DFT results

Crystal, Symmetry, System, Functional, Substitution energy [eV]
Ba5SrMg4, P4/mmm, "Y substituting for Ba (4-fold site), 1 in 20", r2SCAN+D3(BJ), 0.59
filled skutterudite BaPt4Ge12, -, "substitutional Ag impurity at the Pt site (Ag_Pt), 1 out of 8", r²SCAN, 1.87
V7Ni, I4/mmm, "substitutional Mn impurity at the Ni site (Mn_Ni), 1 out of 4", r²SCAN, -0.01
SrZn5, P6/mmm, "substitutional Cu impurity at the Zn site (Cu_Zn) (6-fold site), 1 out of 30", GGA-PBEsol, 0.16